Computed values

- Sr4Nb2O9 in P1: r²SCAN 4d-projected electron count per Nb site in the occupied bands 2.6, niobium 4d band centre (filled states only, valence band top at zero) -3.71 eV, 2p-projected electron count per O site in the occupied bands 5.0, oxygen 2p band centre (filled states only, valence band top at zero) -2.29 eV
- LuFe2B2 in I4/mmm: r²SCAN principal EFG component Vzz at the B site 0.01 ×10²¹ V/m²
- Mg4CdTe5 in P3m1: r²SCAN with spin–orbit coupling r²SCAN bandgap including SOC 1.91 eV
- BaIn2O4 in P2_1/c: r²SCAN bulk modulus divided by modulus of rigidity 2.65, P-wave velocity VP 5.22 km s⁻¹, transverse sound velocity 2.61 km s⁻¹, mean acoustic wave velocity 2.93 km s⁻¹, θ_Debye 356 K, glass limit of κ_lat 0.96 W/m-K